First-principles data

According to r²SCAN, BiInO3 (Pna21) (+2.25% biaxial strain in the (100) plane, other dimensions held) has a median ħω of optical transitions of 6.324 eV, an E(ε) − E(0) of 8.000 meV atom⁻¹ and a mean in-plane stress σ_∥ (positive = tensile) of 4.192 GPa. At the PET-OMat-S (machine-learned potential) level, MnCoPd2Ni2 (P2/m) (-0.75% uniaxial strain parallel to [010]) shows an E(ε) − E(0) of 0.398 meV atom⁻¹ and a tension-positive uniaxial stress of -1.338 GPa. According to PET-OMat-S (machine-learned potential), Cs2InCl5 (P4/mmm) has a G_H of 4.81 GPa, an E_VRH of 12.39 GPa, an elastic modulus C11 of 16.51 GPa, an elastic modulus C12 of 1.82 GPa, an elastic modulus C13 of 5.60 GPa and an elastic modulus C33 of 36.61 GPa. According to LDA, Zr2TaMn3 (P4/mmm) (+1.6% uniaxial strain along [001]) has a N(E) within ~0.2 eV of E_F of 0.975 states/eV per atom and a largest on-site spin moment of 0.000 μ_B. According to PBEsol, SrTiV2O8 (P-3m1) ((11-20) biaxial strain, ε = +3.6%) (remark: doubtful) has a directional harmonic mean hole mass ⟨1/m_h*⟩⁻¹ of 2.095 m_e. According to LAK, Rb2TaBr6 (Fm-3m) has a calculated VBM–CBM gap of 0.00 eV. At the LDA level, Li6PO5I (F-43m) shows a directional harmonic mean hole mass ⟨1/m_h*⟩⁻¹ of 3.058 m_e. According to BEEF-vdW, Nb8Ru3Zn (P4/mmm) has an E_form of -0.12 eV atom⁻¹. According to HSE06+BSE, CaHfN2O8 (P-3) has a binding energy of the lowest Q = 0 exciton of 1.146 eV, an excitation energy of the lowest-lying bright excitonic state of 4.662 eV and a 589 nm refractive index with excitonic contributions included of 1.950. According to r²SCAN, Fe2MnPd (Fm-3m) (remark: doubtful) has a volume per atom of 13.4 A^3/atom. At the MACE-MPA-0 (machine-learned potential) level, Pt4Fe4Ga (I4/mmm) shows a lowest Γ-point phonon frequency excluding acoustic modes (imaginary reported as negative) of 87.24 cm⁻¹. According to HSE06, Cu2CdHfSe4 (I-42m) (-0.5% uniaxial strain parallel to [001]) has an a-axis lattice constant of 5.891 Å, a c of 11.39 Å, a D_calc of 6.163 g cm⁻³, a ⟨d_NN⟩ of 2.495 Å, a shortest bond length from Se to its first coordination sphere of 2.463 Å and a d_max from Se to its first coordination shell of 2.658 Å. According to MACE-MPA-0 (machine-learned potential), Cu9Zn2 (C2/m) has a bulk elastic modulus of 121 GPa. According to HSE06, Ir2Co3PtAl2 (Pmmm) ((001) biaxial strain, ε = +1%) has a net spin moment of 0.87 μ_B/atom. At the WC level, Ru3PtNiAl5 (P4mm) (+4.5% [001]/[100] shear strain) shows a N(E) within ~0.2 eV of E_F of 0.429 states/eV per atom. At the r²SCAN level, NiAgCu2 (P2/m) ((100)-plane biaxial strain: +2%, cell clamped out of plane) shows a N(E) within ~0.2 eV of E_F of 0.493 states/eV per atom, a ⟨v_F⟩ of 5.210 10⁵ m/s, an E(ε) − E(0) of 10.22 meV atom⁻¹ and a mean in-plane stress σ_∥ (positive = tensile) of 6.316 GPa.